Simulation summary

formula & space group & case & experiment & functional & remark & result \\
\hline
C₁₄H₁₄B₂N₂O₁₂Pt & P-1, no. 2 & under 6 GPa pressure & - & r²SCAN+D3(BJ) & doubtful: two programs disagree under rVV10 & unit-cell parameter c 12.04 angstrom \\
Zr₅Se₄ & I4/m, no. 87 & +2% strain applied along the [110] axis & - & DFT-r2SCAN & - & unit-cell parameter c 3.644 angstrom; density ρ 6.365 g/cm³; mean nearest-neighbour (NN) spacing 2.776 angstrom; smallest first-neighbour distance of selenium 2.755 angstrom; maximum distance from Se to its first-shell neighbors 2.893 angstrom; mean strain normal to the load axis -0.651 % \\
WO₃ & R-3c, no. 167 & - & - & DFT-r2SCAN & doubtful: two programs disagree under PBEsol & unit-cell parameter c 13.19 angstrom \\
Ti₂PSb & P6₃/mmc, no. 194 & -2% strain applied along the [11-20] axis & - & DFT-r2SCAN & - & unit-cell parameter c 12.65 angstrom; density ρ 5.771 g/cm³; mean nearest-neighbour (NN) spacing 2.531 angstrom; smallest first-neighbour distance of antimony 2.809 angstrom; maximum distance from Sb to its first-shell neighbors 2.822 angstrom; mean strain normal to the load axis 0.567 % \\
Sb₃Se₄ & R-3m, no. 166 & -1.2% strain applied along the [11-20] axis & - & r²SCAN+D3(BJ) & - & unit-cell parameter c 37.17 angstrom; density ρ 5.956 g/cm³; mean nearest-neighbour (NN) spacing 2.801 angstrom; smallest first-neighbour distance of antimony 2.737 angstrom; maximum distance from Sb to its first-shell neighbors 3.104 angstrom; mean strain normal to the load axis 0.939 % \\
rutile SnO2 & P42/mnm & +3% biaxial strain in the (100) plane & unstrained SnO2 (rutile, P42/mnm): a = 4.737, c = 3.186 Å (low temperature); unstrained SnO2 (tetragonal, P42/mnm): density = 6.9 g/cm³ & DFT-HSE06 & - & unit-cell parameter c 3.284 angstrom; density ρ 6.798 g/cm³; mean nearest-neighbour (NN) spacing 2.059 angstrom; smallest first-neighbour distance of tin 2.059 angstrom; maximum distance from Sn to its first-shell neighbors 2.090 angstrom; ε_⊥ (normal to the (100) plane) -3.748 % \\
Ga₈Mn₃Hf & P3m1, no. 156 & under 6 GPa pressure & - & DFT-r2SCAN & - & unit-cell parameter c 8.107 angstrom; density ρ 8.198 g/cm³; mean nearest-neighbour (NN) spacing 2.610 angstrom; smallest first-neighbour distance of manganese 2.881 angstrom; volumetric strain -6.152 % \\
CsPbBr3 & P4/mbm & -2% uniaxial strain along [100] & unstrained CsPbBr3 (orthorhombic, Pnma): density = 4.86 g/cm³ & DFT-HSE06 & - & unit-cell parameter c 6.046 angstrom; density ρ 4.692 g/cm³; mean nearest-neighbour (NN) spacing 3.151 angstrom; smallest first-neighbour distance of lead 2.999 angstrom; maximum distance from Pb to its first-shell neighbors 3.023 angstrom; mean strain normal to the load axis 0.710 % \\
Ga₅RhU & P4/mmm, no. 123 & +2.4% strain applied along the [100] axis & unstrained Ga5RhU (HoGa5Co type, P4/mmm): a = 4.299, c = 6.8 Å & DFT-r2SCAN & - & unit-cell parameter c 6.665 angstrom; density ρ 9.139 g/cm³; mean nearest-neighbour (NN) spacing 2.653 angstrom; smallest first-neighbour distance of uranium 2.925 angstrom; maximum distance from U to its first-shell neighbors 3.332 angstrom; mean strain normal to the load axis -0.453 % \\
Sc4Pd2AgIn & R-3m & +0.5% biaxial strain in the (11-20) plane & - & DFT-r2SCAN & - & unit-cell parameter c 23.68 angstrom; density ρ 6.507 g/cm³; mean nearest-neighbour (NN) spacing 2.891 angstrom; smallest first-neighbour distance of scandium 2.864 angstrom; maximum distance from Sc to its first-shell neighbors 3.384 angstrom; ε_⊥ (normal to the (11-20) plane) -0.525 % \\
TiRhCu2 & I4/mmm & -3% uniaxial strain along [100] & - & DFT-r2SCAN & - & unit-cell parameter c 8.221 angstrom; density ρ 8.897 g/cm³; mean nearest-neighbour (NN) spacing 2.513 angstrom; smallest first-neighbour distance of copper 2.513 angstrom; maximum distance from Cu to its first-shell neighbors 2.747 angstrom; mean strain normal to the load axis 1.300 % \\
CuPt₁₂Re₃ & P4/mmm, no. 123 & - & - & DFT-r2SCAN & - & unit-cell parameter c 15.65 angstrom; density ρ 20.64 g/cm³; mean nearest-neighbour (NN) spacing 2.736 angstrom \\